First-principles data

crystal & case & method & remark & base-10 logarithm of the uptake rate on Ru(0001) relative to SiO$_2$ at 150 °C & base-10 logarithm of the uptake rate on Ru(0001) relative to SiO$_2$ at 250 °C & base-10 logarithm of the uptake rate on Ru(0001) relative to SiO$_2$ at 350 °C \\
\hline
bare Ru(0001) versus amorphous SiO2 with 4.1 OH per nm² & initial uptake of tetrakis(dimethylamido)zirconium with no inhibitor, precursor at 10 Pa & transition-state theory on rev-vdW-DF2//r2SCAN+rVV10 (no better than guessing on published processes) & this method missed its lab check on sticking probabilities; first steps on ideal surfaces, not a film's selectivity; one patch of a glass that a learned potential made; the slab has a lower form; this approach missed its lab check on selectivity; uptake on Ru(0001) may be too high; uptake on SiO2 may be too high & 0.0 & 0.0 & 0.0 \\